DFT results

1. the aqueous oxidation of the Ge-Si bond of GeH2(SiH3)-SiH3 (a cluster model of SiGe) by H2O2, 1 further explicit water, etchant at 1 mol/L, an alternative to the lowest path found, one-step oxidation: LC-ωPBE-D3(BJ)/SMD//B3LYP-D4 (remark: this method missed its lab check; ωB97M-V's barriers for Ge and SiGe are far above those from measured etch rates) largest free energy barrier at 25 °C measured from the reactants or any preceding minimum 151.3 kJ mol⁻¹
2. Cl/Cu(110) at a coverage of 11.2 atoms/nm², recoil ejection of Cu from the surface, kick along the outward normal to Cu, 3 Cu-Cu and 3 Cu-Cl bonds to the surface, 0.84 Å below the highest atom, 0.72 nm² cell at 0 K: r²SCAN mean length of its Cu-Cu bonds to the surface before the kick 2.67 Å, mean copper-chlorine bond length to the surface before the kick 2.22 Å, pre-recoil Bader charge Q_B of the Cu that receives the kick 0.59 e, mean Bader charge on the bonded Cl neighbors before the kick -0.53 e, mean Bader charge on the bonded Cu neighbors before the kick 0.35 e
3. clean wz-ZnO(10-10) surface, N atom (in C6H14N; bonded to 2 C, and to 2 Zn of the surface) of the adsorbed product of the step SiH3* → SiH2* + H* (earlier: SiH3(NiPr2) dissociates at its bond to NiPr2), surface concentration Γ = 0.75 nm⁻²: HSE06 ΔSCF on r2SCAN+rVV10 geometries (remark: its lab check passed, but had no case like this; the product may have lower forms) N 1s BE (vs. E_vac of the adsorbate-free surface, one-point calibration to experiment) 402.58 eV
4. silicon (Si) in No. 227, Ar interstitial at the 90° Shockley partial dislocation, Burgers vector 1/6⟨112⟩, line along ⟨110⟩, glide plane (111), core structure: glide set, with the double-period reconstruction, one defect per 15.4 Å of line: dielectric-dependent r2SCAN hybrid on r2SCAN geometries (remark: the same calculation in r2SCAN missed its lab check) binding energy to the dislocation in charge state 0 (positive = attractive) 3.12 eV
5. Me-amd adsorbed on Al-terminated NiAl(100), Me-amd: N,N'-dimethylacetamidinate: RPBE//rev-vdW-DF2 (remark: the same calculation in rev-vdW-DF2 missed its lab check) reaction energy to form it from the gases CH4, NH3 and H2 3.75 eV
6. β-Si3N4(0001) with F and NH coverages of 6.0 and 6.0 nm⁻², one impact of a neutral 25 eV Ar atom, normal incidence, impact parameter 0.15 Å to H (0.7 Å above the top) and 0.52 Å to N (0.2 Å below the top), slab at 0 K: r2SCAN+rVV10 on r2SCAN geometries (remark: not checked against measurements; the slab is thin for this impact; one trajectory, not a mean) permanent energy change of the relaxed substrate and any sputtered or scattered species at rest, referenced to the unbombarded substrate and free projectile 2.09 eV
7. fluorine-modified monoclinic HfO2(-111) (formerly bare, O substituted by 2 F, 5.3 per nm²), recoil ejection of HfF4 from the surface, Hf at z_top − 1.86 Å (z_top = highest atom), HfF4 kicked as one unit along the outward normal with its shared ligands, bonded to the surface via 3 Hf-O, 1 Hf-F and 4 F-Hf, A = 1.31 nm², T = 0 K, 15.76 eV recoil, single trajectory, fragment = kicked atoms + ligands that went with them − any that came off: r2SCAN molecular dynamics (remark: may be off, as the trajectory didn't conserve energy well) rise of the departing fragment at 15.62 fs 0.52 Å, rise of the departing fragment at 34.13 fs 1.07 Å, rise of the departing fragment at 52.71 fs 1.54 Å, rise of the departing fragment at 76.64 fs 2.04 Å, rise of the departing fragment at 103.64 fs 2.52 Å, rise of the departing fragment at 133.47 fs 3.04 Å
8. non-crystalline In-Zn oxide of metal composition In:Zn = 5:1, O atom (bonded to 3 In and 1 Zn; 3.72 Å from the defect) at an O vacancy with one H 2.1 Å away (charge -1; as H on metal; the missing O was bonded to 3 In; the metals nearest to the vacant site are In at 1.7 Å, In at 1.8 Å, In at 2.2 Å, In at 3.6 Å and In at 3.9 Å): HSE06 on r2SCAN geometries (remark: such values missed their lab check; a learned potential made the glass; the structure isn't a minimum in HSE06; metals trap two of the electrons, and in HSE06 such forms are almost never as stable as charge +1; the sign means little, as η is near 1) C_Q (e²qQ/h) of ¹⁷O 1.96 MHz